DFT results

monoclinic Hf0.5Zr0.5O2, space group P21/c, doped with gadolinium (6.25% of cation sites) and containing 1.56% compensating oxygen vacancies, epitaxial constraint: polar phase (001), biaxial strain 0%, orientation of lowest energy for this phase, 1 SQS, Hf15Zr15Gd2O63 / r²SCAN+rVV10 / average Bader charge of Gd: 2.20 e / average Bader charge of Hf: 2.71 e / average Bader charge of Zr: 2.68 e / average Bader charge of O: -1.35 e
t-phase HfO2 (space group P42/nmc) with 3.12 cation% Gd and 3.12 cation% Nb, fully relaxed, single Hf30GdNbO64 SQS / r²SCAN+rVV10 / average Bader charge of Gd: 2.22 e / average Bader charge of Hf: 2.74 e / average Bader charge of Nb: 2.84 e / average Bader charge of O: -1.36 e
m-phase HfO2 (P21/c) containing gadolinium at 6.25% and tantalum at 6.25% of all cations, fully relaxed, single Hf28Gd2Ta2O64 SQS / r²SCAN+rVV10 / average Bader charge of Gd: 2.19 e / average Bader charge of Hf: 2.72 e / average Bader charge of Ta: 3.04 e / average Bader charge of O: -1.35 e
polar Pca2₁ ZrO2 containing Gd on 6.25% of cation sites together with compensating O-site vacancies on 1.56% of O sites, epitaxial constraint: polar phase (111), biaxial strain 0%, orientation of lowest energy for this phase, 1 SQS, Zr30Gd2O63 / r²SCAN+rVV10 / average Bader charge of Gd: 2.21 e / average Bader charge of Zr: 2.69 e / average Bader charge of O: -1.35 e